Calculated properties

crystal & symmetry & functional & formation energy per atom [eV/atom] \\
\hline
CaGeTe$_{2}$ & Pm & r2SCAN+rVV10 & -0.95 \\
Cs2Ni2US4 & C2/m & r2SCAN meta-GGA & -1.26 \\
Ru$_{4}$InSn$_{6}$ & I$\bar{4}$2m & r2SCAN meta-GGA & -0.10 \\
CaFeCmHfO$_{6}$ & F$\bar{4}$3m & r2SCAN+U & -3.00 \\